Computed values

We ran LAK + Boltzmann transport with a constant mean free path on Ca2 Na2 O10 Ta3 (space group I4/mmm) (at the r2SCAN equilibrium geometry) (remark: the same calculation in r2SCAN missed its lab check; the mean Hall coefficient's sign depends on the scattering that is assumed; may not be converged; so anisotropic that a polycrystal's value can lie far from the mean; numerically unsure, as it hardly conducts in one direction) and found that its ordinary R$_{H}$ (B ∥ a, B → 0, 295 K) is -34.2 ×10⁻¹⁰ m³/C, its low-field ordinary Hall coeff. (295 K, B ∥ c, n-type negative) is -13.9 ×10⁻¹⁰ m³/C and its orientation-averaged normal Hall coefficient at 295 K (low field, negative for n-type conduction) is -27.5 ×10⁻¹⁰ m³/C.
We ran LAK + Boltzmann transport with a constant relaxation time on α-Zr (space group P63/mmc) (r2SCAN structure) (remark: the same calculation in r2SCAN missed its lab check on Hall coefficients for a constant mean free path) and found that its ordinary R$_{H}$ (B ∥ a, B → 0, 295 K) is -1.82 ×10⁻¹⁰ m³/C, its low-field ordinary Hall coeff. (295 K, B ∥ c, n-type negative) is 2.11 ×10⁻¹⁰ m³/C and its orientation-averaged normal Hall coefficient at 295 K (low field, negative for n-type conduction) is -0.511 ×10⁻¹⁰ m³/C.
We ran r2SCAN + Boltzmann transport with a constant relaxation time on Ni2 Si1 Ta3 (space group Fd$\bar{3}$m) (at the r2SCAN equilibrium geometry) (remark: this method missed its lab check on Hall coefficients for a constant mean free path; the mean Hall coefficient's sign depends on the scattering that is assumed) and found that its ordinary Hall coefficient R$_{0}$ in the weak-field limit at 295 K (negative for electron-like carriers) is 1.32 ×10⁻¹⁰ m³/C.
When As2 Zr3 (space group Pnma) (crystal structure from r²SCAN, cell edges b, c, a in order of increasing length) is calculated with HSE06 + Boltzmann transport with a constant mean free path (remark: the same calculation in r2SCAN missed its lab check; a component's sign depends on the scattering that is assumed), the ordinary R$_{H}$ (B ∥ a, B → 0, 295 K) is -1.31 ×10⁻¹⁰ m³/C, the weak-field ordinary Hall coefficient at 295 K with the magnetic field along the b axis is -19.9 ×10⁻¹⁰ m³/C, the low-field ordinary Hall coeff. (295 K, B ∥ c, n-type negative) is 5.06 ×10⁻¹⁰ m³/C and the orientation-averaged normal Hall coefficient at 295 K (low field, negative for n-type conduction) is -5.38 ×10⁻¹⁰ m³/C.